[PBEsol on HSE06 geometries] Si, pair made of a substitutional Au dopant and a H interstitial defect, charge +1, spin 1/2, about C1 symmetry, nucleus: Si with 4 Si at 2.36 to 2.37 Å, 3.8 Å from the atom with the most spin (remark: the isotropic part lacks core polarization): isotropic hyperfine interaction with the ²⁹Si nucleus = -11.8 MHz, ²⁹Si anisotropic hyperfine parameter b (with A∥ = a + 2b) = -3.41 MHz